Calculations on a substitutional sulfur impurity at the oxygen site in sapphire (Al$_{2}$O$_{3}$) (charge state +4, S relaxed off-center, resembling an interstitial–vacancy pair) with HSE yield an on-site spring constant k$_{min}$ of sulfur in the most compliant direction of 23.0 eV/Å², a S self-force constant in the principal direction of intermediate stiffness of 35.5 eV/Å² and a largest eigenvalue of the on-site force-constant matrix of S of 36.7 eV/Å².